First-principles data

1. AlInTe2 (R3m): r2SCAN+rVV10 density 4.96 g/cm³, energy above competing phases 21 meV/atom, cohesive energy 3.28 eV/atom
2. AsMgNa3 (P4/nmm): r²SCAN density 1.91 g/cm³, energy above competing phases 22 meV/atom, cohesive energy 2.02 eV/atom, states at Fermi level 0.22 per eV per atom
3. O7Ra2U2 (Fd-3m): r2SCAN+U density 8.73 g/cm³, energy above competing phases 97 meV/atom
4. O4RuV (P-421m): r²SCAN density 5.97 g/cm³, energy above competing phases 21 meV/atom, cohesive energy 5.63 eV/atom, states at Fermi level 0.07 per eV per atom
5. CrO8RbTiV2 (P-1): r2SCAN+U density 4.62 g/cm³, energy above competing phases 8 meV/atom
6. Mg4MnO5 (I4/m): r2SCAN+U density 3.98 g/cm³, energy above competing phases 18 meV/atom
7. Cl4Cs6F30OReTa5 (P1): r2SCAN+rVV10 density 4.78 g/cm³, energy above competing phases 38 meV/atom, cohesive energy 5.12 eV/atom
8. AlSnSr (P-3m1): r²SCAN density 4.39 g/cm³, energy above competing phases 41 meV/atom, cohesive energy 3.37 eV/atom, states at Fermi level 0.36 per eV per atom
9. CrN2 (P-6m2): r²SCAN density 5.69 g/cm³, energy above competing phases 254 meV/atom, cohesive energy 4.68 eV/atom
10. Al2K12O5 (F-43m): r²SCAN density 1.03 g/cm³, energy above competing phases 82 meV/atom, cohesive energy 2.97 eV/atom, states at Fermi level 0.24 per eV per atom
11. HfHo2N2O2 (Pbam): r²SCAN density 10.41 g/cm³, energy above competing phases 92 meV/atom
12. AlCu8 (I4/mmm): r²SCAN density 8.43 g/cm³, energy above competing phases 6 meV/atom, cohesive energy 3.95 eV/atom, states at Fermi level 0.30 per eV per atom
13. Cl3CsSi (R3m): r2SCAN+rVV10 density 2.85 g/cm³, energy above competing phases 182 meV/atom, cohesive energy 3.42 eV/atom
14. AcO3Rh (Pnma): r²SCAN density 9.56 g/cm³, energy above competing phases -81 meV/atom, cohesive energy 5.84 eV/atom
15. LiBa3GaP2H2S (Pmm2): r²SCAN density 4.42 g/cm³, energy above competing phases 52 meV/atom, cohesive energy 3.61 eV/atom
16. H4Na2Pd (I4/mmm): r2SCAN+rVV10 density 2.93 g/cm³, energy above competing phases -4 meV/atom, cohesive energy 2.60 eV/atom